{"formula": "NaKTe", "sg": "P-62m", "xc": "N12", "harmonic mean of the directional hole effective masses [m_0]": 0.922}
{"formula": "tetragonal ZnIn2Se4", "sg": "P-42m", "xc": "optB88-vdW+U", "harmonic mean of the directional hole effective masses [m_0]": 0.253, "isotropic shear modulus μ (Hill approximation) [GPa]": 19.33, "VRH Young's modulus [GPa]": 49.52, "elastic modulus C11 [GPa]": 52.68, "elastic modulus C12 [GPa]": 30.02}
{"formula": "NaAlS2", "sg": "I-4m2", "xc": "OFR2", "harmonic mean of the directional hole effective masses [m_0]": 0.993}
{"formula": "HgPbS2", "sg": "P-4m2", "xc": "DFT (LDA)", "remark": "doubtful", "harmonic mean of the directional hole effective masses [m_0]": 0.903}
{"formula": "rhombohedral Sr2NF", "sg": "R-3m", "xc": "MVS", "remark": "doubtful", "harmonic mean of the directional hole effective masses [m_0]": 3.122}
{"formula": "monoclinic Mg2TaN3", "sg": "C2/m", "xc": "AM05", "harmonic mean of the directional hole effective masses [m_0]": 0.501}
{"formula": "cubic TiIrCdAl", "sg": "F-43m", "xc": "DFT-r2SCAN", "harmonic mean of the directional hole effective masses [m_0]": 0.698}
{"formula": "trigonal Hf2TiGeC4", "sg": "P3m1", "xc": "DFT-PBEsol", "harmonic mean of the directional hole effective masses [m_0]": 1.387, "isotropic shear modulus μ (Hill approximation) [GPa]": 47.08, "VRH Young's modulus [GPa]": 128.5, "elastic modulus C11 [GPa]": 235.2, "elastic modulus C12 [GPa]": 119.0}
{"formula": "InCuSnS3", "sg": "P21/m", "xc": "DFT-r2SCAN", "harmonic mean of the directional hole effective masses [m_0]": 0.603, "isotropic shear modulus μ (Hill approximation) [GPa]": 14.46, "VRH Young's modulus [GPa]": 39.12, "polycrystalline Poisson's ratio ν (Hill average)": 0.353, "longitudinal sound velocity v_l (polycrystalline) [km/s]": 3.497}
{"formula": "tetragonal BeAg2SnTe4", "sg": "I-4", "xc": "DFT-r2SCAN", "harmonic mean of the directional hole effective masses [m_0]": 0.256, "maximum zone-centre phonon frequency ω_max of the modelled cell [cm-1]": 419.6}
{"formula": "MgCdZnMoO6", "sg": "R3", "xc": "r2SCAN+D3(BJ)-ATM", "harmonic mean of the directional hole effective masses [m_0]": 2.050}
{"formula": "triclinic PbHfSe3", "sg": "P-1", "xc": "AM05", "harmonic mean of the directional hole effective masses [m_0]": 0.726}